Calculated properties

According to transition-state theory on r²SCAN-D4//PBE0-D3(BJ), the gas-phase reaction PdCp(allyl) + H2 → Pd(allyl)H + CpH (remark: not checked against measurements; the saddle lies below the separated products; oxidative addition wasn't searched) has a log10(k_obs/s⁻¹) under pseudo-first-order conditions, 100 Pa co-reactant, 200 °C of -5.2, a log10(k_obs/s⁻¹) under pseudo-first-order conditions, 100 Pa co-reactant, 300 °C of -3.5 and a log10(k_obs/s⁻¹) under pseudo-first-order conditions, 100 Pa co-reactant, 400 °C of -2.4. At the transition-state theory on r²SCAN-D4//PBE0-D3(BJ) level, the gas-phase reaction Nb(NEt2)5 + NH3 → Nb(NH2)(NEt2)4 + HNEt2 (remark: not checked against measurements; the barrier from the reactants' complex may be much higher) shows a log10(k_obs/s⁻¹) under pseudo-first-order conditions, 100 Pa co-reactant, 200 °C of -2.7, a log10(k_obs/s⁻¹) under pseudo-first-order conditions, 100 Pa co-reactant, 300 °C of -1.8 and a log10(k_obs/s⁻¹) under pseudo-first-order conditions, 100 Pa co-reactant, 400 °C of -1.2. At the transition-state theory on ωB97M-V//PBE0-D3(BJ) level, the gas-phase reaction P(OMe)3 + NH3 → P(NH2)(OMe)2 + MeOH (remark: not checked against measurements; the barrier from the reactants' complex may be much higher) shows a log10(k_obs/s⁻¹) under pseudo-first-order conditions, 100 Pa co-reactant, 200 °C of -20.0, a log10(k_obs/s⁻¹) under pseudo-first-order conditions, 100 Pa co-reactant, 300 °C of -16.2 and a log10(k_obs/s⁻¹) under pseudo-first-order conditions, 100 Pa co-reactant, 400 °C of -13.5. At the transition-state theory on ωB97M(2)//PBE0-D3(BJ) level, the gas-phase reaction Ru(EtCp)Et(CO)2 + SiH4 → Ru(EtCp)H(CO)2 + SiH3Et (remark: not checked against measurements; oxidative addition wasn't searched) shows a log10(k_obs/s⁻¹) under pseudo-first-order conditions, 100 Pa co-reactant, 200 °C of -32.3, a log10(k_obs/s⁻¹) under pseudo-first-order conditions, 100 Pa co-reactant, 300 °C of -26.2 and a log10(k_obs/s⁻¹) under pseudo-first-order conditions, 100 Pa co-reactant, 400 °C of -21.9.